Computed values

formula  functional  remark  result
single Pb adatom on clean GaN(10-10)  r2SCAN+rVV10  this method missed its lab check on barriers; assumes that the spin changes freely along the path  lowest-barrier direction's hop activation energy 0.386 eV
Re adatom on Cu(100)  RPBE  the same calculation in r2SCAN+rVV10 missed its lab check on barriers; functionals disagree on its spin  lowest-barrier direction's hop activation energy 0.693 eV; E_a (exchange mechanism, adatom with surface atom) 0.473 eV